SiO2 (space group R-3m), gap: G0W0 by the Bethe-Salpeter equation (on r2SCAN's bands) => binding energy of the lowest singlet exciton by the Bethe-Salpeter equation 1.332 eV, height of the first bright exciton above the lowest singlet 907 meV, separation of the lowest singlet from the first that isn't dark 907 meV, total oscillator strength of the first bright exciton 0.26 per nm³, best-polarised oscillator strength of the first bright exciton 0.4 per nm³, height of the lowest singlet exciton above the lowest triplet 171.9 meV; vs experiment: SiO2 (α-quartz, P3121): exciton binding energy 0.6 eV (single crystal, approximate, absorption edge minus first exciton peak)
RbBiO2 (space group C2/c) by the Bethe-Salpeter equation (on r2SCAN's bands) => binding energy of the lowest singlet exciton by the Bethe-Salpeter equation 0.763 eV, height of the first bright exciton above the lowest singlet 451 meV, separation of the lowest singlet from the first that isn't dark 451 meV, total oscillator strength of the first bright exciton 0.14 per nm³, best-polarised oscillator strength of the first bright exciton 0.4 per nm³, height of the lowest singlet exciton above the lowest triplet 249.6 meV
Ca17CuMo6O35F (space group P1), gap: HSE06 by the Bethe-Salpeter equation (on r2SCAN's bands) => binding energy of the lowest singlet exciton by the Bethe-Salpeter equation 1.130 eV, height of the lowest singlet exciton above the lowest triplet 253.3 meV
Tl23Ga(P2O7)6 (space group P31m), gap: HSE06 by the Bethe-Salpeter equation (on r2SCAN's bands) => binding energy of the lowest singlet exciton by the Bethe-Salpeter equation 0.302 eV, height of the lowest singlet exciton above the lowest triplet 132.8 meV
Te2SO7 (space group Pmn21), gap: HSE06 by the Bethe-Salpeter equation (on r2SCAN's bands) => binding energy of the lowest singlet exciton by the Bethe-Salpeter equation 0.710 eV, height of the first bright exciton above the lowest singlet 0.000 meV, separation of the lowest singlet from the first that isn't dark 0.000 meV, total oscillator strength of the first bright exciton 3.07 per nm³, best-polarised oscillator strength of the first bright exciton 9.2 per nm³, height of the lowest singlet exciton above the lowest triplet 415.7 meV
TlGa2(BO3)3 (space group Cc) by the Bethe-Salpeter equation (on r2SCAN's bands) => binding energy of the lowest singlet exciton by the Bethe-Salpeter equation 0.545 eV, separation of the lowest singlet from the first that isn't dark 0.000 meV, height of the lowest singlet exciton above the lowest triplet 256.5 meV
K2SbOF5 (space group P31), gap: HSE06 by the Bethe-Salpeter equation (on r2SCAN's bands) => binding energy of the lowest singlet exciton by the Bethe-Salpeter equation 2.465 eV, height of the first bright exciton above the lowest singlet 0.000 meV, separation of the lowest singlet from the first that isn't dark 0.000 meV, total oscillator strength of the first bright exciton 0.10 per nm³, best-polarised oscillator strength of the first bright exciton 0.3 per nm³, height of the lowest singlet exciton above the lowest triplet 450.7 meV
SrCa3N2F2 (space group P2/c) by the Bethe-Salpeter equation (on r2SCAN's bands) => binding energy of the lowest singlet exciton by the Bethe-Salpeter equation 0.346 eV, height of the first bright exciton above the lowest singlet 40 meV, separation of the lowest singlet from the first that isn't dark 40 meV, total oscillator strength of the first bright exciton 0.37 per nm³, best-polarised oscillator strength of the first bright exciton 1.1 per nm³, height of the lowest singlet exciton above the lowest triplet 27.7 meV
Ga19Sn5IrO40 (space group Cm) by the Bethe-Salpeter equation (on r2SCAN's bands) => binding energy of the lowest singlet exciton by the Bethe-Salpeter equation 0.305 eV
Na6LiAl3Ge2O12 (space group P1), gap: HSE06 by the Bethe-Salpeter equation (on r2SCAN's bands) => binding energy of the lowest singlet exciton by the Bethe-Salpeter equation 0.744 eV, height of the first bright exciton above the lowest singlet 0.000 meV, separation of the lowest singlet from the first that isn't dark 0.000 meV, total oscillator strength of the first bright exciton 0.17 per nm³, best-polarised oscillator strength of the first bright exciton 0.5 per nm³, height of the lowest singlet exciton above the lowest triplet 68.6 meV
Sn3SiO4(PO4)2 (space group P1), gap: HSE06 by the Bethe-Salpeter equation (on r2SCAN's bands) => binding energy of the lowest singlet exciton by the Bethe-Salpeter equation 0.935 eV, height of the first bright exciton above the lowest singlet 0.000 meV, separation of the lowest singlet from the first that isn't dark 0.000 meV, total oscillator strength of the first bright exciton 0.40 per nm³, best-polarised oscillator strength of the first bright exciton 1.2 per nm³, height of the lowest singlet exciton above the lowest triplet 1443.4 meV
Bi5As11O23 (space group P1) by the Bethe-Salpeter equation (on r2SCAN's bands) => binding energy of the lowest singlet exciton by the Bethe-Salpeter equation 0.757 eV, height of the first bright exciton above the lowest singlet 235 meV, separation of the lowest singlet from the first that isn't dark 0.000 meV, height of the lowest singlet exciton above the lowest triplet 591.8 meV